Crystal; Symmetry; Case; Functional; Remark; Log10 of the vacancies per host atom needed to trap half of the B (100 °C); Log10 of the vacancies per host atom needed to trap half of the B (400 °C); Log10 of the vacancies per host atom needed to trap half of the B (800 °C)
cubic CoSi2; Fm-3m, no. 225; B at a vacancy trap on the Si sublattice; DFT-r2SCAN; "not checked against measurements; the lowest interstitial has a host atom off its site, which may take a high barrier to reach; in the undisturbed crystal it would dissolve less, bind to vacancies much more strongly and perhaps move faster"; -17.8; -10.0; -6.3
CoSi; P213; B trapped at a vacancy of Si; PBEsol on rescaled r²SCAN geometries; not checked against measurements; -58.4; -33.0; -21.2
hexagonal TaN; P-62m, no. 189; B at a vacancy trap on the Ta sublattice, the lowest of the inequivalent Ta sites; r²SCAN+rVV10 on rescaled r²SCAN geometries; "not checked against measurements; includes the vacancy's move to another kind of site"; -33.9; -18.9; -11.9
TiAlN2; I41/amd; B trapped at a vacancy of Ti; RPBE on rescaled r²SCAN geometries; "not checked against measurements; the lone vacancy reconstructs, with one Al atom moved from its own site to a site of Ti"; -48.8; -27.1; -17.0